Pt5 Si1 Tl1 in P4/mmm / PBE+rVV10L / electronic DOS in a window of about ±0.2 eV centered on the Fermi energy 0.460 states/eV per atom
hcp Li in P63/mmc, +2% uniaxial strain along [11-20] / GGA-PBEsol / electronic DOS in a window of about ±0.2 eV centered on the Fermi energy 0.492 states/eV per atom / average band velocity magnitude at E<sub>F</sub> 7.634 10⁵ m/s
Mo3 W2 in C2/m / GGA-PBE / electronic DOS in a window of about ±0.2 eV centered on the Fermi energy 0.576 states/eV per atom
ThCr2Si2-type PrCo2Si2, -1.6% biaxial strain in the (001) plane / GGA-PBE (remark: doubtful: the cells may be in different spin or electronic states, so their differences needn't come from the stated change) / electronic DOS in a window of about ±0.2 eV centered on the Fermi energy 2.715 states/eV per atom / spin polarisation of the electronic states near the Fermi level 78.81 % / highest spin magnetic moment among all atomic sites 1.782 Bohr magnetons / E<sub>strained</sub> − E<sub>unstrained</sub> 45.01 meV atom⁻¹ / half-trace of the in-plane stress tensor (compression negative) -2.446 GPa